{"formula": "triclinic ScWP2", "sg": "No. 2", "xc": "r2SCAN+rVV10", "crystal density [g cm⁻³]": 7.34, "ΔE vs. competing phases [meV/atom]": 208, "atomization energy per atom [eV per atom]": 5.79, "total DOS at the Fermi energy [per eV per atom]": 0.03}
{"formula": "rhombohedral Fe3Sb2", "sg": "No. 166", "xc": "r2SCAN+rVV10", "crystal density [g cm⁻³]": 8.13, "ΔE vs. competing phases [meV/atom]": 60, "atomization energy per atom [eV per atom]": 4.01, "total DOS at the Fermi energy [per eV per atom]": 0.20}